DFT results

Formula	Space group	Case	Method	Result
rhombohedral Al₃Y₂Si	No. 166	(011̄5) surface	r²SCAN	work function 3.52 eV
rhombohedral Mo₁₆Hf₁₆C₃₁	No. 160	no spin	r²SCAN	formation energy -0.50 eV per atom
La2NI2	R-3m	-	r²SCAN+rVV10	exfoliation energy 16.48 meV/Å²
Ba3PbSn12O16	P-6	-	r²SCANh	calculated band gap 2.63 eV
orthorhombic TiSc₂O₅	No. 36	-	r²SCAN	flatness of the equilibrium shape 1.2; share of the equilibrium shape on its main form of face 46 %; mean surface energy of the equilibrium shape 1.001 J/m²; sphericity of the equilibrium shape 0.86
cubic AlCu₄	No. 198	-	r²SCAN	volume 12.2 Å³ per atom
tetragonal Pt₈Fe	No. 139	(301) surface	r²SCAN	work function 5.51 eV
tetragonal GaNaTe₂	No. 122	-	DD-r²SCANH with spin-orbit coupling	calculated band gap 2.62 eV